Computed values

[Cu(C<sub>10</sub>H<sub>8</sub>N<sub>2</sub>)(H<sub>2</sub>O)<sub>4</sub>]2+ (solvent: water), octahedral, doublet, ligand bound by 2 ring N; ligand, in any protonation state: 2,2′-bipyridine by B3LYP-D4/C-PCM with 12 explicit outer waters → d<sub>av</sub>(Cu–N_ring) 2.015 angstrom, average Cu–O distance to the coordinated water molecules 2.252 angstrom, number of H-bonds donated by the solute to the outer waters 7, H-bond count with outer waters (solute as acceptor) 3